DFT results

According to r2SCAN+rVV10, pseudomorphic Pd/Rh(111) (2 atomic layers) (remark: the slab's magnetism may be an artefact) has a Φ of 5.35 eV, a shortest interfacial bond length to substrate Rh of 2.73 Å, an average Bader charge of the first-layer atoms of 0.00 e, a surface-layer spin moment per atom, magnitude, from Hirshfeld analysis of 0.03 μB and a top-layer ε_d relative to E_F of -2.01 eV. According to rev-vdW-DF2, Cl/CoSi2(110) adlayer system with atomic Cl on the mixed Co/Si termination (slab cell with a surface area of 1.21 nm²) has a work function of the adsorbate-covered surface at 10.7 per nm² of 5.57 eV, a mean net charge per adsorbate from Bader analysis, coverage 10.7 per nm² of -0.60 e, a work function of the adsorbate-covered surface at 13.2 per nm² of 5.50 eV and a mean net charge per adsorbate from Bader analysis, coverage 13.2 per nm² of -0.59 e. At the r2SCAN+rVV10 level, a full inhibitor layer of butyltrihydroxysilane (bound by Si(nBu)(OH)3 → SiC4H11O3* + ½ H2) on clean Ru(0001) surface (1.57 nm² supercell, coverage of 5.1 molecules/nm²) (remark: some protons have moved) shows a Φ of 3.32 eV. According to rev-vdW-DF2, BH* on Mo(110) (slab cell with a surface area of 1.12 nm²) has a work function of the adsorbate-covered surface at 22.3 per nm² of 4.44 eV and a mean net charge per adsorbate from Bader analysis, coverage 22.3 per nm² of -0.25 e. At the rev-vdW-DF2 level, SiH* on Ir(111) (slab cell with a surface area of 1.03 nm²) (remark: lies above a mixture of thinner and denser layers in rev-vdW-DF2) shows a work function of the adsorbate-covered surface at 11.6 per nm² of 3.92 eV, a mean net charge per adsorbate from Bader analysis, coverage 11.6 per nm² of 0.92 e, a work function of the adsorbate-covered surface at 13.6 per nm² of 4.19 eV and a mean net charge per adsorbate from Bader analysis, coverage 13.6 per nm² of 0.75 e. According to RPBE//r2SCAN+rVV10, initially bare Cu(100), after adsorbing 3.9 H per nm² (1.01 nm² cell) (remark: r2SCAN+rVV10 missed its lab check on level shifts) has a Φ of 4.35 eV and a work function change relative to the unmodified surface of 0.01 eV. At the rev-vdW-DF2 level, AlCl* on Rh(111) (slab cell with a surface area of 1.01 nm²) shows a work function of the adsorbate-covered surface at 9.9 per nm² of 5.01 eV and a mean net charge per adsorbate from Bader analysis, coverage 9.9 per nm² of 1.15 e. According to r2SCAN+rVV10, an epitaxial Pt film lattice-matched in plane to bare Ta-terminated θ-TaN(0001) (1 ML thick) (remark: the slab's magnetism may be an artefact) has a Φ of 4.36 eV, a shortest interfacial bond length to substrate Ta of 2.68 Å, an average Bader charge of the first-layer atoms of -0.62 e, a surface-layer spin moment per atom, magnitude, from Hirshfeld analysis of 0.00 μB and a top-layer ε_d relative to E_F of -3.09 eV. At the rev-vdW-DF2 level, SiCl adlayer on Si-terminated Mo3Si(110) (slab cell with a surface area of 1.35 nm²) shows a work function of the adsorbate-covered surface at 9.6 per nm² of 5.38 eV, a mean net charge per adsorbate from Bader analysis, coverage 9.6 per nm² of -0.07 e, a work function of the adsorbate-covered surface at 11.8 per nm² of 5.62 eV and a mean net charge per adsorbate from Bader analysis, coverage 11.8 per nm² of -0.08 e. At the r2SCAN+rVV10 level, one Al atom on free-standing graphene with a divacancy rebuilt as three pentagons and three heptagons (where it lands, in a periodic sheet of 70 atoms) shows a work function of the face carrying the atom of 4.69 eV. According to GGA-PBEsol, a freestanding (111) thin film (t = 4.98 nm) of platinum (Fm-3m, cubic) (22-atomic-layer-thick film) (remark: this method missed its lab check on elements' work functions) has a work function Φ of 5.83 eV. According to rev-vdW-DF2, an adlayer of EtCp on Ni/Si-terminated NiSi(010) (axes b < a < c) (slab cell with a surface area of 1.73 nm²) has a work function of the adsorbate-covered surface at 2.3 per nm² of 3.62 eV, a mean net charge per adsorbate from Bader analysis, coverage 2.3 per nm² of -1.33 e, a work function of the adsorbate-covered surface at 2.9 per nm² of 3.73 eV, a mean net charge per adsorbate from Bader analysis, coverage 2.9 per nm² of -1.32 e, a work function of the adsorbate-covered surface at 3.5 per nm² of 3.65 eV and a mean net charge per adsorbate from Bader analysis, coverage 3.5 per nm² of -1.35 e. At the RPBE on rescaled r2SCAN geometries level, an isolated [111] nanowire with a diameter of 0.96 nm, made of rhodium aluminide (Pm-3m, cubic) (modeled as a periodic Al14Rh14 cell of 28 atoms) (remark: this method missed its lab check on elements' work functions) shows a work function Φ of 4.44 eV. At the RPBE on rescaled r2SCAN geometries level, a free-standing 1.76 nm thick (001) film of TaAs (I41md) (12 atomic layers, unlike faces with the top one Ta-terminated) (remark: this method missed its lab check on elements' work functions) shows a (Φ_top + Φ_bottom)/2 of 4.46 eV. At the rev-vdW-DF2 level, an adlayer of atomic O on Al/Ir-terminated IrAl(110) (1.02 nm² cell) (remark: the surface itself rearranges) shows a work function of the adsorbate-covered surface at 8.8 per nm² of 5.79 eV, a mean net charge per adsorbate from Bader analysis, coverage 8.8 per nm² of -1.43 e, a work function of the adsorbate-covered surface at 9.8 per nm² of 5.82 eV, a mean net charge per adsorbate from Bader analysis, coverage 9.8 per nm² of -1.38 e, a work function of the adsorbate-covered surface at 11.7 per nm² of 5.65 eV and a mean net charge per adsorbate from Bader analysis, coverage 11.7 per nm² of -1.37 e. According to PBEsol on rescaled r2SCAN geometries, a freestanding (100) thin film (t = 1.91 nm) of titanium nitride (Fm-3m, cubic) (9-atomic-layer-thick film) (remark: this method missed its lab check on elements' work functions) has a work function Φ of 2.99 eV. According to r2SCAN+rVV10, NiAl(110) + 8.7 O/nm² (adsorbed on the bare surface) (0.92 nm² slab cell) (remark: a rebuilt layer, which a real surface needn't reach; r2SCAN+rVV10's magnetism here may be an artefact; this method missed its lab check on level shifts) has a Φ of 5.23 eV and a work function change relative to the unmodified surface of 0.35 eV. According to rev-vdW-DF2, an adlayer of CH on Si-terminated NbSi2(10-12) (1.53 nm² cell) has a work function of the adsorbate-covered surface at 5.9 per nm² of 4.24 eV and a mean net charge per adsorbate from Bader analysis, coverage 5.9 per nm² of -1.60 e. At the r2SCAN+rVV10 level, an inhibitor layer of trichloro(propyl)silane (bound by Si(nPr)Cl3 → SiC3H7* + 3 Cl*) on clean W(110) surface (1.48 nm² supercell, coverage of 0.7 molecules/nm²) shows a Φ of 4.39 eV. At the r2SCAN+rVV10 level, an epitaxial Ni film lattice-matched in plane to the bare TaC(100) substrate (1 ML thick) shows a Φ of 4.23 eV, a shortest interfacial bond length to substrate C of 1.79 Å, an average Bader charge of the first-layer atoms of -0.07 e, a surface-layer spin moment per atom, magnitude, from Hirshfeld analysis of 0.35 μB and a top-layer ε_d relative to E_F of -1.32 eV. According to RPBE on rescaled r2SCAN geometries, a freestanding (110) thin film (t = 3.05 nm) of nickel disilicide (Fm-3m, cubic) (16-atomic-layer-thick film) (remark: this method missed its lab check on elements' work functions) has a work function Φ of 4.51 eV. According to rev-vdW-DF2, CH3 adlayer on Al-terminated RuAl(100) (slab cell with a surface area of 1.07 nm²) has a work function of the adsorbate-covered surface at 9.3 per nm² of 5.34 eV, a mean net charge per adsorbate from Bader analysis, coverage 9.3 per nm² of -0.70 e, a work function of the adsorbate-covered surface at 10.2 per nm² of 5.41 eV, a mean net charge per adsorbate from Bader analysis, coverage 10.2 per nm² of -0.69 e, a work function of the adsorbate-covered surface at 11.2 per nm² of 5.56 eV and a mean net charge per adsorbate from Bader analysis, coverage 11.2 per nm² of -0.68 e. At the rev-vdW-DF2 level, an adlayer of CH2CHCH2 on Si-terminated PtSi(011) (axes b < a < c) (slab cell with a surface area of 1.58 nm²) (remark: the surface itself rearranges) shows a work function of the adsorbate-covered surface at 7.6 per nm² of 4.17 eV and a mean net charge per adsorbate from Bader analysis, coverage 7.6 per nm² of -0.50 e. At the r2SCAN+rVV10 level, pseudomorphic Co/Ir(100) (2 atomic layers) shows a Φ of 4.11 eV, a shortest interfacial bond length to substrate Ir of 2.62 Å, an average Bader charge of the first-layer atoms of 0.17 e, a surface-layer spin moment per atom, magnitude, from Hirshfeld analysis of 2.09 μB and a top-layer ε_d relative to E_F of -1.88 eV.